Computed values

| Crystal | Case | Method | Remark | Result |
|---|---|---|---|---|
| layered hexagonal AlN co-doped with 16.7 cat% Li and 16.7 cat% P, held flat | stress-free, one quasi-random Al32Li8P8N48 cell | r²SCAN+rVV10 | - | average Bader charge of Al 2.52 e; average Bader charge of Li 0.87 e; average Bader charge of P 3.36 e; average Bader charge of N -2.38 e |
| rock salt AlN with Li on 12.5% of the cation sites and Ta on 12.5% of the cation sites | stress-free, one quasi-random Al36Li6Ta6N48 cell | r²SCAN+rVV10 | - | average Bader charge of Al 2.54 e; average Bader charge of Ta 2.64 e; average Bader charge of Li 0.88 e; average Bader charge of N -2.34 e |
| polar orthorhombic (Pca21) ZrO2 with Al on 12.5% of the cation sites and compensating vacancies on 3.12% of the O sites | clamped to the polar phase's (111) plane at +2% biaxial strain, in its own lowest orientation, one quasi-random Zr28Al4O62 cell | r²SCAN+rVV10 | the best-oriented polar phase is strongly distorted | average Bader charge of Al 2.59 e; average Bader charge of Zr 2.68 e; average Bader charge of O -1.38 e |
| Mg/Ti co-doped rocksalt Al$_{0.67}$Sc$_{0.33}$N with 4.17% Mg and 4.17% Ti on the cation sites | stress-free, one quasi-random Al28Sc16Ti2Mg2N48 cell | r²SCAN+rVV10 | - | average Bader charge of Al 2.52 e; average Bader charge of Sc 1.89 e; average Bader charge of Mg 1.71 e; average Bader charge of Ti 2.10 e; average Bader charge of N -2.26 e |
| layered hexagonal (held flat) AlN with Mg on 8.33% of the cation sites and Sn on 8.33% of the cation sites | stress-free, one quasi-random Al40Mg4Sn4N48 cell | r²SCAN+rVV10 | - | average Bader charge of Al 2.52 e; average Bader charge of Mg 1.71 e; average Bader charge of Sn 2.19 e; average Bader charge of N -2.43 e |
| layered hexagonal AlN co-doped with 8.33 cat% Mg and 8.33 cat% Si, held flat | clamped to the wurtzite phase's (0001) plane at +1% biaxial strain, one quasi-random Al40Mg4Si4N48 cell | r²SCAN+rVV10 | - | average Bader charge of Al 2.53 e; average Bader charge of Mg 1.70 e; average Bader charge of Si 3.18 e; average Bader charge of N -2.51 e |
| cubic zinc-blende AlN with 16.7% of the cations substituted by In and 16.7% by Y | stress-free, one quasi-random Al32In8Y8N48 cell | r²SCAN+rVV10 | - | average Bader charge of Al 2.48 e; average Bader charge of Y 1.96 e; average Bader charge of In 1.47 e; average Bader charge of N -2.23 e |
| layered hexagonal AlN co-doped with 16.7 cat% Zn and 16.7 cat% Zr, held flat | clamped to the wurtzite phase's (0001) plane at -1% biaxial strain, one quasi-random Al32Zn8Zr8N48 cell | r²SCAN+rVV10 | - | average Bader charge of Al 2.51 e; average Bader charge of Zn 1.10 e; average Bader charge of Zr 2.29 e; average Bader charge of N -2.24 e |